- GeMg₂P₄Pb (I4̄, tetragonal): PBEsol heat of formation -0.19 eV atom⁻¹
- BaGa₃ (P6₃/mmc, hexagonal): r2SCAN+D3(BJ) (remark: doubtful: it includes the strain energy of another functional's geometry) heat of formation -0.43 eV atom⁻¹
- As₂BeSi (Pmn2₁, orthorhombic): LDA (remark: doubtful: it includes the strain energy of another functional's geometry) heat of formation -0.15 eV atom⁻¹
- cerium gallate (Pnma, orthorhombic): optPBE-vdW (remark: doubtful: it includes the strain energy of another functional's geometry) heat of formation -2.80 eV atom⁻¹
- NbMo5 (C2/m): PET-OMAD-S (machine-learned potential) heat of formation -0.05 eV atom⁻¹
- MoS₂Te₂W (Pm, monoclinic), 2D sheet, layer count 1: r2SCAN+rVV10 (remark: doubtful: it includes the strain energy of another functional's geometry) heat of formation -0.45 eV atom⁻¹
- Fe₂MnNi (P3m1, trigonal): MACE-MPA-0 (machine-learned potential) heat of formation 0.06 eV atom⁻¹
- LaCmCl₆ (P6̄, hexagonal): PBEsol heat of formation -2.37 eV atom⁻¹
- BrI₂Li₃ (Imm2, orthorhombic): PET-MAD-S 1.6 (machine-learned potential) heat of formation -1.62 eV atom⁻¹
- AuGa₂Sc₃ (P4/mmm, tetragonal): r2SCAN heat of formation -0.72 eV atom⁻¹
- SrGa2Al (Pnma): r2SCAN+D3(BJ) heat of formation -0.49 eV atom⁻¹
- Al₂CuTi₃ (P2/m, monoclinic): HSE06 (remark: doubtful: it includes the strain energy of another functional's geometry) heat of formation -0.29 eV atom⁻¹
- Mo₃S₆Se₄W₂ (Cm, monoclinic), 2D sheet, layer count 1: HSE06+D3(BJ) (remark: doubtful: it includes the strain energy of another functional's geometry) heat of formation -0.76 eV atom⁻¹
- CuIn4AlSe8 (P-42m): AM05 (remark: doubtful: it includes the strain energy of another functional's geometry) heat of formation -0.52 eV atom⁻¹
- MgZr2Ir3 (P4/mmm): r2SCAN+SOC heat of formation -0.80 eV atom⁻¹
- CuPd₃Sr₂Zn₄ (P4̄m2, tetragonal): PBEsol heat of formation -0.42 eV atom⁻¹